DFT results

a learned potential run on Heusler Co2VSi finished: lowest two-atom swap energy from a machine-learned potential = 0.48 eV, ΔE of the lowest-energy competing ordering in a small cell (machine-learning potential) = 165 meV atom⁻¹